Calculated properties

We ran DD-RSH-CAM on an Ir substitutional on Mg (IrMg) in sellaite (magnesium fluoride) and found that its distance from the Ir atom to its nearest neighbour, F (charge -3) is 2.04 Å, its displacement of the Ir atom from the lattice site (charge -3) is 1.00 Å, its distance from the Ir atom to its nearest neighbour, F (charge -4) is 2.43 Å and its displacement of the Ir atom from the lattice site (charge -4) is 1.82 Å.